r²SCAN run on ScPdAg4 (F-43m) finished: E_form = -0.1 eV/atom
HSE06+D3(BJ) run on Al2Cl2I3Br (P1) finished: E_form = -1.3 eV/atom
AM05 run on Cs2SeF4Cl2 (I4/m) (remark: doubtful) finished: E_form = -1.9 eV/atom
r²SCAN run on MgLaAg2Al (I-4m2) finished: E_form = -0.3 eV/atom
optPBE-vdW run on HfZrTiTe6 (P3m1) finished: E_form = -0.8 eV/atom
OFR2 run on K2TlGaSe6 (Cm) finished: E_form = -0.5 eV/atom
r²SCAN run on Be3CdZn2Te6 (P3m1) finished: E_form = -0.5 eV/atom
RPA@PBEsol run on MgTaCu2 (P4/mmm) (remark: doubtful: it includes the strain energy of another functional's geometry) finished: E_form = 0.0 eV/atom
optB86b-vdW run on Cs2PdH4 (P42/mnm) finished: E_form = -0.3 eV/atom
r²SCAN run on SrLaCuGa (F-43m) finished: E_form = -0.3 eV/atom
r²SCAN run on Sr7CaP4 (R3m) finished: E_form = -1.0 eV/atom
r²SCAN run on Mg2Ge2PBi3 (C2) finished: E_form = 0.0 eV/atom
HSE run on TiNb5 (C2/m) finished: E_form = 0.0 eV/atom
r²SCAN run on Hf2ZrSiO8 (I-4) finished: E_form = -3.6 eV/atom
GGA-PBEsol run on Sc6TeSe12 (R-3) finished: E_form = -1.2 eV/atom
r2SCAN+rVV10 run on Zr2S3Se (Pm) finished: E_form = -1.8 eV/atom
PET-MAD-S 1.6 (machine-learned potential) run on Rb2NaHgF6 (Fm-3m) finished: E_form = -2.4 eV/atom
r²SCAN run on CeSnO4 (P4/mmm), superlattice with a 1 + 1 repeat finished: E_form = -2.5 eV/atom
HSE run on CaGaGeH (P3m1) finished: E_form = -0.5 eV/atom
TM run on Rh2CuGe (Fm-3m) finished: E_form = -0.5 eV/atom
GGA-PBEsol run on CaZnO2 (Cmcm) finished: E_form = -2.2 eV/atom
WC run on Mg4LaY (F-43m) finished: E_form = -0.1 eV/atom
SOGGA run on PdPt3Te4 (C2/m) finished: E_form = -0.3 eV/atom
HSE run on Zr4Ta4HgAu3 (I4mm) finished: E_form = -0.3 eV/atom
PET-OMAD-S (machine-learned potential) run on InGaSb2 (P3m1) finished: E_form = -0.1 eV/atom
SevenNet-l3i5 (machine-learned potential) run on Fe3MnB2 (Fmm2) finished: E_form = -0.4 eV/atom
PET-OMAD-S (machine-learned potential) run on TiW (Pmm2) finished: E_form = 0.0 eV/atom
r2SCAN+SOC run on Sr4TeSI2 (P2/m) finished: E_form = -1.8 eV/atom
r2SCAN+rVV10 run on K3MgCdBiO6 (C2) (remark: doubtful: it includes the strain energy of another functional's geometry) finished: E_form = -1.7 eV/atom
PET-OMAD-S (machine-learned potential) run on Ag2Pb2S3 (C2/m) finished: E_form = -0.3 eV/atom
GGA-PBEsol run on La2NiP2 (I4/mmm) finished: E_form = -1.1 eV/atom
r²SCAN run on Sr2Rh3Al (R-3m) finished: E_form = -0.5 eV/atom